C10H15ClCuN2O2S [#2] by r2SCAN+rVV10 -> formation energy per atom -0.24 eV/atom
HfZrCr4 [F222] by DFT-r2SCAN -> formation energy per atom 0.10 eV/atom
PdNi2MnN [#123] by DFT-r2SCAN -> formation energy per atom -0.26 eV/atom
TiCr2S4 [#8] by DFT-r2SCAN -> formation energy per atom -1.21 eV/atom
Pa6C5H [#12] by DFT-r2SCAN -> formation energy per atom -0.55 eV/atom
ZnPt2Sc2 [#127] by DFT-r2SCAN -> formation energy per atom -1.03 eV/atom
AcRb2SbTe4 [#10] by r2SCAN+rVV10 -> formation energy per atom -1.16 eV/atom
PtAg6Cl12 [#148] by r2SCAN+rVV10 -> formation energy per atom -0.66 eV/atom